DFT results

Formula & Space group & Case & Functional & Remark & Result & measured \\
\hline
tetragonal CsPZn & P4/nmm & - & r2SCAN+rVV10 & or more & hole effective mass in the heaviest direction 50 m₀ & - \\
cubic RhSbZn & F-43m & - & anisotropic Eliashberg theory in PBEsol & - & Tc obtained by solving the anisotropic Eliashberg equations 4.5 K & - \\
rhombohedral CdIn4SSb4 & R3m & - & r2SCAN+rVV10 & - & net magnetization 0.0 μB per atom & - \\
orthorhombic Hf7Zn & Cmm2 & - & r2SCAN & - & net magnetization 0.0 μB per atom & - \\
monoclinic BeNa2O4Si & Cm & - & r2SCAN & - & theoretical bandgap energy 4.3 eV & - \\
CuCl & Fm-3m & - & r2SCAN & - & static relative permittivity 74 & CuCl (zincblende, F-43m): static permittivity = 7.5 (clamped) \\
KBa2WO5(OH) & P1 & - & r2SCAN & - & formation enthalpy -2.5 eV per atom & - \\
orthorhombic C2NiY & Amm2 & - & r2SCAN+rVV10 & - & crystallographic density Dx 5.93 g/cm³; decomposition energy ΔEd (compound minus competing phases) -77 meV atom⁻¹; cohesive energy Ec 6.62 eV per atom; N(EF) 0.27 per eV per atom & - \\
rhombohedral Br2CuSbSr2 & R3m & - & r2SCAN+rVV10 & - & formation enthalpy -1.6 eV per atom & - \\
tetragonal Al3BaPd & I4mm & wavelength: 633, thickness: 10 & PBEsol & - & minimum ħω_p over polarizations 4.25 eV; intermediate principal plasma energy normalized to the largest 1; reflectivity at 633 nm 62 %; Q_LSP (−ε′/ε″) at 633 nm 0.66; CIE 1976 lightness (L*) 80; a* 1 & - \\
tetragonal O4ThTi & I41/a & - & r2SCAN & - & formation enthalpy -3.7 eV per atom & - \\
trigonal Ga2O7Sb2Tl2 & P-3m1 & - & r2SCAN & - & hole effective mass in the heaviest direction 6.56 m₀; energy separation between the highest and second-highest valence bands at the VBM k-point 0.39 eV; smallest direct gap between the first and second conduction bands near the band edge 0.92 eV; minimum VB1–VB2 splitting over states near the VBM 0.00 eV & - \\
rhombohedral HNa3O & R3c & - & the Bethe-Salpeter equation (on r2SCAN's bands) & - & BSE-calculated electron–hole binding energy of the lowest-lying spin-singlet exciton 1.102 eV; energy separation from S1 to the first bright excitonic state 0.000 meV; total oscillator strength density of the lowest-lying bright exciton 2.57 per nm³; oscillator strength of the first bright exciton along its strongest polarization direction 7.7 per nm³; E(S1) − E(T1) 292.6 meV & - \\
monoclinic N2Na2Ti & C2/c & - & r2SCAN & - & V/N 15 A^3/atom & - \\
orthorhombic Cl3I2Nb & Pmn21 & - & r2SCAN+rVV10 & - & formation enthalpy -1.1 eV per atom & - \\
monoclinic Hg2Nb2O6Se & C2 & - & HSE06 & - & theoretical bandgap energy 3.0 eV & - \\
monoclinic AlO4Sb & P2/c & - & a calculation of effective masses (r2SCAN on HSE06's structure, without spin-orbit coupling) & - & mh* along the lightest direction 1.31 m₀; hole effective mass in the heaviest direction 9.98 m₀; energy separation between the highest and second-highest valence bands at the VBM k-point 0.38 eV; smallest vertical gap to the next band up among states near the conduction band edge 2.68 eV; minimum VB1–VB2 splitting over states near the VBM 0.08 eV & - \\
Rb2SeI2Cl4 & I4/m & - & r2SCAN+rVV10 & - & hole effective mass in the heaviest direction 1.94 m₀; energy separation between the highest and second-highest valence bands at the VBM k-point 0.80 eV; smallest vertical gap to the next band up among states near the conduction band edge 1.24 eV; minimum VB1–VB2 splitting over states near the VBM 0.00 eV; energy separation between the CBM and the opposite-spin conduction band edge 0.00 eV; splitting between the spin-up and spin-down valence band maxima 0.00 eV & - \\
pseudowollastonite-type GeO3Sr & C2/c & - & r2SCAN & - & crystallographic density Dx 4.33 g/cm³; decomposition energy ΔEd (compound minus competing phases) -35 meV atom⁻¹; cohesive energy Ec 5.36 eV per atom & GeO3Sr (triclinic, P-1): density = 4.47 g/cm³ (direct density measurement) \\
rhombohedral AuLuO2 & R-3m & - & an optimally tuned hybrid with spin-orbit coupling & - & theoretical bandgap energy 3.8 eV & - \\
cubic Li3NaSe4Ti & P-43m & - & r2SCAN+rVV10 & - & theoretical bandgap energy 2.5 eV & - \\
tetragonal Al3Fe4Os2Ta3 & I4/mmm & temperature: 300 & Boltzmann equation in PET-OMat, on a structure that the potential relaxed and DFT didn't & - & mean phonon thermal conductivity κph at 300 K from the Peierls-Boltzmann equation with a learned interatomic potential 19.95 W/m·K; BTE-calculated κ_latt in the direction of easiest heat flow at 300 K (ML interatomic potential) 22.20 W/m·K; smallest principal value of the MLIP-based BTE lattice thermal conductivity tensor at 300 K 15.46 W/m·K; highest-to-lowest directional ratio of lattice thermal conductivity κl at 300 K obtained by solving the BTE with a machine learning potential (MLP) 1.44; orientation-averaged phonon thermal conductivity at 300 K excluding phonon-isotope scattering (BTE with MLIP force constants) 20.15 W/m·K; mean frequency-normalised phonon linewidth at 300 K from MLIP-based Boltzmann transport 0.3 % & - \\
LiYF4 & I41/a & - & DD-r2SCANH with spin-orbit coupling & - & minimum direct energy gap less the fundamental gap with the dielectric-dependent hybrid DD-r²SCANH 0.00 eV & - \\
SrGa2GeO6 & C2/m & - & r2SCAN & - & crystallographic density Dx 5.06 g/cm³; decomposition energy ΔEd (compound minus competing phases) 47 meV atom⁻¹; cohesive energy Ec 5.10 eV per atom & - \\